Simulation summary

Bi1 Sb1 Te3 (Pmc21, orthorhombic) | HSE06@PBE | calculated band gap: 0.70 eV
ordered Zr0.5Ti0.5Si2 (F222, orthorhombic), +2.4% strain applied along the [100] axis | DFT (PBE) | calculated band gap: 0.00 eV